When the V_Al–N complex in Al3Ni2 (space group P-3m1) (minimum-energy V_Al site, N neighbors: 4 Al, one Ni relocated to give Ni_Al + V_Ni) is calculated with DFT (r2SCAN), the N vibrational energy ħω (lowest of three modes, frozen host lattice) is 53 meV, the ħω_2 of N in the frozen host (ω_1 ≤ ω_2 ≤ ω_3) is 53 meV and the highest N vibrational frequency ħω in the rigid-lattice approximation is 78 meV.
We ran DFT (r2SCAN) on N(i) diffusion in RuO2 (space group P4_2/mnm) (N on the O site with that atom kicked out in the ground state, at the highest saddle point for 3D diffusion, where N has 2 O and 2 Ru neighbors) (remark: run without spin, though r2SCAN would give the crystal moments) and found that its energy ħω of the lower of the two N modes transverse to the diffusion path (frozen lattice) is 59 meV and its vibrational quantum of N for the higher of two modes orthogonal to the reaction coordinate (rigid host) is 81 meV.